Computed values

| Formula | Space group | Case | Theory | Result | measured |
|---|---|---|---|---|---|
| monoclinic Ge₂N₂O | Cc | [010] axis strained uniaxially by +0.5% | DFT-PBEsol | m_e* 0.31 m₀ | - |
| monoclinic IrRu₃Si₄ | Pm | with the lattice vectors of IrNi₃Si₄ | DFT-PBEsol | ⟨d_NN⟩ 2.344 Å; mean Ru-site bond distance (CN = 10) 2.515 Å | - |
| Cd2Zn6S7Se | P3m1 | -1.6% biaxial strain in the (0001) plane | DFT-PBEsol | lattice parameter a 3.817 Å; cell parameter along the c axis 25.91 Å; ρ_calc 4.675 g/cm³; ⟨d_NN⟩ 2.344 Å; d_min(S–first shell) 2.301 Å; largest S–ligand distance in the first coordination shell 2.483 Å | - |
| tetragonal O₂Ti | P4₂/mnm | with the lattice vectors of SnO₂ | DFT-PBEsol | transverse sound velocity v_t of the polycrystalline aggregate 4.650 km s⁻¹; elastic-constant Debye temperature T_D 664.1 K | unstrained O2Ti (rutile, P42/mnm): transverse speed of sound 5.04 km/s (isotropic polycrystalline average), Debye temperature 760 K |
| monoclinic ordered Hf₀.₅Zr₀.₅TaO₄ | Pm | [100] axis strained by -4.5%, remaining dimensions unchanged | DFT-PBEsol | density of states within about 0.4 eV of the Fermi energy 0.343 states/eV per atom; strain energy 25.79 meV per atom; σ_uniaxial (tensile > 0) -17.18 GPa | - |
| monoclinic ordered ZnTe₀.₅S₀.₅ | Cm | - | PET-OMat-S (machine-learned potential) | volume 24.5 Å^3/atom | - |
| trigonal ordered Hf₀.₂₅Zr₀.₇₅N | P-3m1 | P-3m1 configuration, 12% heteroatomic pairs | PET-OMAD-S (machine-learned potential) | heat of formation -1.93 eV per atom | - |
| cubic CdInSn₂ | Fm-3m | - | DFT-PBE | lowest zone-center optical phonon frequency (negative if imaginary) 53.05 1/cm | - |
| CdSnGe2O7 | C2 | +1% uniaxial strain along [100] | LAK | harmonic mean of the directional hole effective masses 2.445 m₀ | - |
| rhombohedral AlN₅Sc₂Y₂ | R3m | - | DFT-PBEsol | volume 11.8 Å^3/atom | - |
| tetragonal NbO₄V | P-42₁m | ferromagnetic | DFT-PBE | density of states within about 0.4 eV of the Fermi energy 0.376 states/eV per atom; spin polarisation near the Fermi level 87.93 %; largest local magnetic moment (spin contribution) 1.679 μ_B | - |
| monoclinic NiPdSi₂ | P2₁/m | - | DFT-PBE | lowest zone-center optical phonon frequency (negative if imaginary) 121.0 1/cm | - |